First-principles data

Li2MnCl4 (I-42m), spins up-up-down by revM06 → largest spin moment on one atom 4.556 μB, energy relative to the parallel start 0.069 meV per Mn atom
KLiMnO2 (C2/m), spins ferromagnetic by HISS → largest spin moment on one atom 4.215 μB
MnSeSN3Cl2 (P-1) by LAK → largest spin moment on one atom 2.607 μB
MnB2GeO6 (R-3), spins alternating (10-11) planes by PBEsol → largest spin moment on one atom 4.356 μB, energy relative to the ferromagnetic start -4.93 meV per Mn atom